formula & functional & remark & transition level ε(0/+1) measured from the VBM [eV] & transition level ε(0/+1) measured down from the CBM [eV] & ε(+1/0) vs. vacuum [eV] \\
\hline
free-standing monolayer 2H-WSe$_{2}$ with P replacing Se next to a vacancy of Se in the opposite Se plane & HSE06 & a charge is only barely stable; such values missed their lab check & 0.10 & 1.97 & -5.37 \\